Simulation summary

1. zinc-blende InP (F-43m), complex formed by beryllium on the indium site and a hydrogen interstitial (Be_In–H_i), charge 0, C3v symmetry, local vibrational mode: the 2nd highest of 7 found about its light atoms, 2-fold degenerate: r²SCAN (remark: further local modes may be missing) ω_harm 554 cm⁻¹, harmonic vibrational frequency (64-site supercell, single k-point) 562 cm⁻¹, harmonic wavenumber with deuterium substituted for the hydrogen atom of the defect 550 cm⁻¹